compound; case; method; remark; most stable defect charge state with the Fermi energy at the amorphous Al2O3 valence-band edge [e]; stable charge state at the CBM of amorphous Al2O3 [e]
V_O with 2 N substituting for 2 adjacent O, near the amorphous Al2O3/amorphous SiO2 interface; 1.2 Å into the amorphous Al2O3 from interface 1; r²SCAN; "one site in one model; shallow levels aren't counted; includes a wider rearrangement of the stack"; 1; -4